crystal & system & method & remark & result \\
\hline
methylated a-SiO2 (SiOCH model) with 2.8 Si-CH3 and 1.4 OH per nm² & reaction O-H* + SiH3(NiPr2) → O-SiH3* + HNiPr2 (SiH3(NiPr2) = (diisopropylamino)silane), 1.45 nm² cell, gas at 10 Pa & transition-state theory on rev-vdW-DF2//r²SCAN+rVV10 & this method missed its lab check on sticking probabilities; one patch of a glass that a learned potential made; the slab may have a lower form & log₁₀ of the net reaction rate per surface site (s⁻¹) at 150 °C, side reactions ignored 0.7; log₁₀ of the net reaction rate per surface site (s⁻¹) at 250 °C, side reactions ignored 0.0; log₁₀ of the net reaction rate per surface site (s⁻¹) at 350 °C, side reactions ignored -0.4; log₁₀ of the net reaction rate per surface site (s⁻¹) at 450 °C, side reactions ignored -0.8 \\
amorphous In-Ga-Zn oxide (In:Ga:Zn = 1:3:2) & Ga atom (bonded to 4 O; 3.56 Å from the defect) at an O vacancy holding one H (charge +1; as H on metal; the missing O was bonded to 1 In, 1 Ga and 1 Zn; nearest metals Zn at 1.8 Å, In at 2.2 Å, Ga at 2.7 Å, Zn at 3.3 Å and Zn at 3.7 Å) & HSE06 on r²SCAN geometries & such values missed their lab check; a learned potential made the glass & C_Q (e²qQ/h) of ⁷¹Ga 25.2 MHz \\
sublimation 2 In(C4H7)3(s) → In2C24H42(g) (C4H7 has SMILES C=C([CH2-])C) & chain structure, space group P21/c, 4 formula units per primitive cell & PBE0-D4//rev-vdW-DF2 & the same calculation in rev-vdW-DF2 missed its lab check on differences between like compounds & static sublimation energy without vibrational contributions 182.0 kJ/mol; molar enthalpy of sublimation at T = 298 K, taken as the electronic sublimation energy minus 2RT 177.1 kJ/mol \\
the gas-phase reaction HfCpCl3 + Si(OH)(NH2)3 → Hf(OSi(NH2)3)Cl3 + CpH & second reactant: a molecular model of a silanol on nitride; surface modeled: silicon nitride & ωB97X-D3(BJ) & - & reacting Hf-C bond length in reactant 1 2.47 Å; Mayer bond order of the reacting Hf-C bond in the first reactant 1.82; q_Hirshfeld(Hf) in the first reactant 0.56 e; d(H–O) of the reacting bond in the second reactant 0.96 Å; H–O Mayer bond order in the second reactant (reacting bond) 0.94 \\